Simulation summary

compound, space group, functional, remark, energy of mixing from Se and S in the P3121 structure [meV/atom]
triclinic Se8S, #1, LDA, doubtful: it includes the strain energy of another functional's geometry, 11.51
triclinic Se5S4, #1, r²SCAN+rVV10, doubtful: it includes the strain energy of another functional's geometry, 35.96